Calculated properties

Calculations on an O atom (bonded to 1 In and 2 Ga; 3.89 Å from the defect) at an O vacancy holding one H (charge -1; as H on metal; the missing O was bonded to 1 In, 1 Ga and 2 Zn; nearest metals Ga at 1.9 Å, Zn at 2.0 Å, In at 2.2 Å, Zn at 2.7 Å and Ga at 3.5 Å) in low-density amorphous InGaZnO₄ (5.53 g/cm³) with HSE06 on r²SCAN geometries (remark: such values missed their lab check; a learned potential made the glass; it may ionize in a larger cell; metals trap two of the electrons, and in HSE06 such forms are almost never as stable as charge +1) yield a quadrupole coupling C_Q of ¹⁷O of 5.85 MHz.